compound; symmetry; functional; remark; formation energy referenced to the P-3m1 phases of NaCu4S4 and NaCu4O4 [meV atom⁻¹]
NaCu4S3O; P3m1; MACE-MPA-0 (machine-learned potential); doubtful: the cell and its end members may not have kept one structure; 27.98